DFT results

amorphous SiO2 with 4.1 OH per nm², reaction O-H* + SiH2I2 → O-SiHI2* + H2 (first ligand exchange), 1.45 nm² cell / HSE06-D3(BJ)//r²SCAN+rVV10 (remark: not checked against measurements; one patch of a glass that a learned potential made) / ΔE_ads of the pre-reaction complex (negative when bound) -0.97 eV / final-state energy with the by-product desorbed, referenced to the isolated reactants -1.24 eV / net energy change from isolated reactants to isolated products at the most favorable site examined -1.47 eV / relative energy of the adsorbed product state before desorption (separated reactants = 0) -1.35 eV / energy change on desorption of the product molecule (adsorbed → gas) 0.10 eV
otherwise H-saturated Si(001)(2×1) containing rebonded SB steps, reaction Si3H8(g) → SiH(SiH3)2* + H* (dissociative adsorption) at two neighbouring rebonded atoms at a step's foot (bare Si and bare Si), surface cell area 4.73 nm² / rev-vdW-DF2//r²SCAN+rVV10 (remark: not checked against measurements) / adsorption energy of the reactant before it reacts (negative values mean binding) -0.81 eV / energy change on going from the separated reactants to the product -2.78 eV